DFT results

compound & symmetry & system & functional & remark & site spin magnetisation (Voronoi-cell integration) [electrons] \\
\hline
hafnium(IV) oxide & Pca2$_1$, #29 & lutetium substituting for hafnium, charge +1, spin 1, about C1 symmetry, nucleus: Hf with 7 O at 2.02 to 2.18 Å, 3.13 Å from the atom with the most spin & PBEsol on HSE06 geometries & a lower, rearranged state exists; the electron may be partly the host's own & -0.015 \\